Calculated properties

Compound	System	Theory	Remark	Free-surface segregation energy from a substitutional site in bulk NiSi (negative if bound) (solute on the NiSi fracture surface) [eV]
C-on-Si substitution at the coincidence heterointerface of Pnma NiSi(010) and WC-prototype TaN(0001) with Ta termination	Γ = 1/1.42 atoms/nm², 5:19 interface supercell, twisted by 7.4°, TaN lattice strained 3.5% and -3%	DFT (r2SCAN)	not checked against measurements; an idealized interface, with no sites tried inside the TaN; the host has moments that may be an artifact; the conductor would break within itself first	-2.06